trigonal LiURuO6 (P-31c)
functional: DFT (r2SCAN)
energy of formation: -2.2 eV/atom

rhombohedral KScS2 (R-3m)
functional: hybrid DFT (HSE06)
calculated band gap: 2.8 eV